Computed values

HNMe2 adsorbed on Ge(110), with one H on each top Ge atom, coverage 0.74 per nm², intact; HSE06-D3//r2SCAN+rVV10 (remark: not checked against measurements); ΔE_ads (negative means binding): -0.34 eV
symmetric Σ5 [001] tilt grain boundary on the (210) plane of CsCl-type RuAl containing Cl in place of Al, 0.84 at/nm² of solute; PBEsol + Landauer transport (remark: the same calculation in r2SCAN missed its lab check on pure metals' clean boundaries; may not be converged); RA_doped − RA_clean: -0.010 fΩ m²; area-normalized resistance: 1.69 fΩ m²; mean probability of electron backscattering at the interface: 69.3 %; specific Landauer conductance (per unit area): 0.4109 ×10¹⁵ S/m²
monoclinic HfO2 [P21/c], In on Hf's site next to N on O's site, charge -1, spin 1/2, on the O site with 3 Hf at a mean 2.08 Å, about C1 symmetry, nucleus: In with 1 N at 2.11 Å and 5 O at 2.11 to 2.26 Å, part of the defect, 2.11 Å from the atom with the most spin; DD-PBE0 on HSE06 geometries (remark: this charge is never the stable one); ¹¹⁵In nuclear quadrupole coupling constant: -183 MHz; integrated spin magnetization in the atom's Voronoi volume: -0.001 electrons
atomic H on the Si-terminated C49-TiSi2(021) surface, axes a < c < b, 1.2 H atoms/nm², most stable site; rev-vdW-DF2 (remark: the real surface would probably be partly covered by its own adatoms); vertical offset of H above the highest atoms of the clean substrate: 0.58 angstrom; distance between H and the closest Si atom: 1.57 angstrom; Bader net atomic charge Q(H): -0.60 e
β-Si₃N₄(0001) with NH₂ and NH coverages of 6.0 and 6.0 nm⁻², band of the C-C stretch of CH3 bonded to C (mixed with the wag of CH2 bonded to C and Si; one mode per cell) at the reacting site after the step N-H* + Si(nPr)(OMe)3 → N-Si(nPr)(OMe)2* + MeOH, simulation cell of 1.5 nm²; DFT (PBEsol) (remark: not checked against measurements; the product may have lower forms); surface-normal component of the infrared intensity per cell: 0.0 km/mol
zinc-blende gallium(III) phosphide [F-43m], Hᵢ-N_P complex, charge -1, C2v symmetry, local vibrational mode: the 3rd highest of 6, a bend or wag of H across its bonds to Ga and Ga; RPBE at r2SCAN's lattice (remark: the cell may be too small); ω_harm (64-site cell, 1 k-point): 770 cm^-1
a-In-Zn-O (cation ratio In:Zn = 1:5), Zn atom (bonded to 5 O; 3.39 Å from the defect) at interstitial H (charge -1; as H on metal; nearest metals Zn at 1.7 Å, Zn at 1.7 Å, Zn at 2.9 Å, Zn at 3.1 Å and Zn at 3.2 Å); DFT (r2SCAN) (remark: not checked against measurements; a learned potential made the glass; usually not the lowest form at this charge; without the cell's charged background, about 0.2 eV higher per unit of positive charge; with the core hole its sign may differ); ΔEB(Zn 1s, initial state) with respect to the pristine-film Zn average: 0.08 eV; Zn 1s binding energy shift in the initial-state approximation, relative to the same atom without the defect: -0.23 eV
p(2×2)-O/Ir(111) (0.25 ML, fcc hollow), Al atom (bonded to 3 H and N) of intact adsorbed AlH3(NMe3), surface coverage 0.98 nm⁻²; PBEsol ΔSCF on r2SCAN+rVV10 geometries (remark: its lab check passed, but had no case like this; its calibration, in a metal, may not carry over; at best metastable, as a reacted form is lower); Al 2p3/2 core-level binding energy relative to EF (calibrated against one experimental peak): 71.91 eV
clean 2×1-reconstructed Si₀.₂₅Ge₀.₇₅(001) surface, band of the twist of SiH2 bonded to C and Si (mixed with the bend of SiH bonded to two Ge and Si; rock of CH3 bonded to Si; one mode per cell) at the reacting site after the step SiH3CH3(g) → SiH2CH3* + H* (at the two atoms of one dimer (bare Si and bare Si)), simulation cell of 2.5 nm²; DFT (PBEsol) (remark: not checked against measurements; the product may have lower forms; rough, from few k-points); infrared band strength per cell, summed over the two in-plane axes: 200 km/mol
B-doped silica glass with B/Si = 4/15 (simulated as Si₃₀B₈O₇₂), one NH3 molecule, at one cell's bottleneck, in a ring of 7 Si, 1 B and 8 O atoms, centred 2.19 Å from the nearest atom of the undisturbed glass, closest contact H to O 2.04 Å; rev-vdW-DF2 on r2SCAN+rVV10 geometries (remark: not checked against measurements; the glass is a bond-switching model; a lower path may be missing); percolation barrier for permeation through the glass, measured from the free gas: 0.85 eV; migration barrier from the lowest-energy site to the highest saddle point on the most favorable path through the glass: 1.88 eV
wurtzite indium(III) nitride [P6₃mc], point defect Se_N; DFT (r2SCAN); nearest-neighbour Se–In distance, charge state +1: 2.53 angstrom; displacement of Se from the lattice site in charge state +1: 0.07 angstrom
thermal ALD of W on W(110) from WH2Cp2, then O3, then H2, doses: 10 Pa for 2 s then 100 Pa for 10 s then 100 Pa for 10 s, with 5 s purges; a mean-field microkinetic model on r2SCAN+rVV10//rev-vdW-DF2 (worse than guessing on published processes) (remark: this model missed its lab check; the precursor already loosens a ligand as it lands; the model has no sink for the precursor's carbon, so any that stays limits growth; saturation is unsure, as dense layers rebuild the surface; self-limited growth, with solid W17O47 favoured); net W GPC at 300 °C: 1.8 atoms/nm²
Si vacancy near the SiO₂/4H-SiC(1-100) interface, depth 1.0 Å on the 4H-SiC side of interface 1, 3C+1O coordination; TASK (remark: one site in one model; the defect moves or rebonds away from this site; includes a wider rearrangement of the stack; its rebonding leaves an atom further out short of a bond; not converged with the cell's size; the same calculation in HSE06 missed its lab check); Hubbard U of the defect level, U_eff, with q = -1 as the middle charge state: 1.68 eV; Hubbard U of the defect level, U_eff, with q = -2 as the middle charge state: -0.19 eV
hexagonal lanthana, N_O-N_O complex, charge -1, spin 1/2, on the O site with 6 La at a mean 2.73 Å and the O site with 4 La at a mean 2.39 Å, about Cs symmetry, nucleus: La with 6 O at 2.37 to 2.76 Å and 1 N at 2.75 Å, 2.75 Å from the atom with the most spin; r2SCAN on HSE06 geometries (remark: this charge is never the stable one); integrated spin magnetization in the atom's Voronoi volume: -0.003 electrons
gaseous PdCpH, name: (cyclopentadienyl)hydridopalladium; G0W0@ωB97X-D3(BJ)//ωB97X-D3(BJ) (remark: not checked against measurements); binding energy of occupied level 7 counted down from the HOMO, degenerate levels counted once: 13.2 eV; binding energy of occupied level 8 counted down from the HOMO, degenerate levels counted once: 13.7 eV; binding energy of occupied level 9 counted down from the HOMO, degenerate levels counted once: 14.1 eV; binding energy of occupied level 10 counted down from the HOMO, degenerate levels counted once: 17.6 eV; binding energy of occupied level 11 counted down from the HOMO, degenerate levels counted once: 18.0 eV; binding energy of occupied level 12 counted down from the HOMO, degenerate levels counted once: 22.5 eV
trigonal diniobium nitride [P-31m], F at a vacancy trap on the Nb sublattice, 3 Nb and 3 N around the F atom, energy to form the vacancy counted, F₂ gas as the F source, removed Nb placed in a pure Nb reservoir; RPBE on rescaled r2SCAN geometries (remark: not checked against measurements); dissolution energy neglecting zero-point vibrations: 0.17 eV; ΔE_sol (with r2SCAN ZPE correction): 0.21 eV
monoclinic IGZO [P2/m], W_In-Li_Zn complex, Ga and Zn ordered in rows, charge +1, spin 1/2, on the In site with 6 O at a mean 2.19 Å, about C1 symmetry, nucleus: Li with 5 O at 1.93 to 2.23 Å, part of the defect, 3.62 Å from the atom with the most spin; PBEsol on HSE06 geometries (remark: sensitive to the k-mesh); ⁷Li isotropic hyperfine coupling constant: -0.11 MHz; lithium-7 axial hyperfine parameter (A∥ − a_iso)/2: 0.50 MHz; nuclear quadrupole coupling constant of lithium-7: -0.12 MHz; integrated spin magnetization in the atom's Voronoi volume: 0.000 electrons
tetragonal SrTiO3 [I4/mcm], Co on Ti's site, net spin 1 μB at charge 0 and 2 μB at charge -1, in a metastable form at charge -1; HSE06 + one-dimensional multiphonon theory (remark: the spin is unsure; a lower electronic state was found; depends on the cell's size; may include a distortion of the host itself; depends on where the coupling is taken; such values missed their lab check badly, and real capture can be far faster); direct non-radiative multiphonon capture cross-section for electrons at 300 K, defect initially in charge state 0: 4e-18 cm²; direct non-radiative multiphonon capture cross-section for electrons at 150 K, defect initially in charge state 0: 2.2e-18 cm²; direct non-radiative multiphonon capture cross-section for electrons at 450 K, defect initially in charge state 0: 8.6e-18 cm²; Cn (300 K, direct multiphonon capture, defect charge q = 0 before capture): 4.5e-11 cm³/s; activation energy of the electron capture cross-section near 300 K, charge state 0: 0.04 eV
the transition state of the gas-phase ligand exchange Rh(acac)(cod) + BCl3 → Rh(cod)Cl + BCl2OC(CH3)(CHC(CH3)(O)), singlet path, step 1 of 2; acac: acetylacetonate, cod: 1,5-cyclooctadiene; ωB97X-D3(BJ); Rh–O distance (bond broken in the reaction): 2.08 angstrom; Rh-O Mayer bond order (bond broken by the reaction): 0.59; B–Cl distance (bond broken in the reaction): 1.76 angstrom; B-Cl Mayer bond order (bond broken by the reaction): 1.23; Rh-Cl bond distance (bond that forms during the reaction): 3.18 angstrom; Mayer bond order of the Rh–Cl bond formed in the reaction: 0.08
the reaction Ru(CH3)Cp(CO)2* → Ru(CH3)(CO)2* + (Cp)* on Ru(0001) precovered with 6.3 CH3 per nm², 1.59 nm² cell; RPBE//rev-vdW-DF2 (remark: the layer rearranges into a higher form than its reference, and a lower one may exist; the search may have missed a lower arrangement of the layer; a lower path may have been missed; only an estimate, as no saddle converged; the reactant is unbound in this method, so this means little); activation energy from the adsorbed reactant: 1.87 eV
surface reaction CH₃N(C)CH₂CHCH₂_ads → CH₃N(C)CH₂CCH₂_ads + H_ads on single-crystal Ni(111); rev-vdW-DF2; r(C···H) of the scissile bond in the transition structure: 1.66 angstrom; abs(ν_imag) at the TS, rigid slab: 862 cm^-1; net adsorbate charge at the transition state from Bader analysis: -0.60 e; zero-point energy contribution to the forward activation barrier: -0.18 eV
a-In-Ga-O (cation ratio In:Ga = 2:1), Ga atom (bonded to 5 O; 2.98 Å from the defect) at an O vacancy holding one H (charge -1; as H on metal; the missing O was bonded to 2 In and 1 Ga; nearest metals Ga at 1.9 Å, In at 2.1 Å, In at 2.3 Å, In at 3.2 Å and Ga at 3.3 Å); HSE06 on r2SCAN geometries (remark: such values missed their lab check; a learned potential made the glass; metals trap two of the electrons, and in HSE06 such forms are almost never as stable as charge +1); ⁷¹Ga quadrupole coupling constant (C_Q): 9.8 MHz
Si(111) with every top Si atom bearing a single Cl, etch step Cl(g) → Cl (on the site's own Si), with the surface's Si-Si and Si-Si (the named bond) parted, and Si-Cl formed (the first reaction of Cl• near the Si-Si back bond of (*Si)2SiCl2; once the site has reacted with 1 Cl2), cell area 1.15 nm²; rev-vdW-DF2//r2SCAN+rVV10 (remark: not checked against measurements; an adsorbed atom starts beneath the surface; includes the strain of a crowded layer; without the halogen atom's spin-orbit coupling); adsorption energy before reaction (negative if bound): -0.52 eV
the gas-phase ligand exchange RhCl3 + Si(CH3)3(N(CH3)2) → Rh(N(CH3)2)Cl2 + SiCl(CH3)3; CCSD(T)//ωB97X-D3(BJ) (remark: not checked against measurements; a ground state's spin is unsure); heat of reaction ΔH at 298 K: -75.3 kJ/mol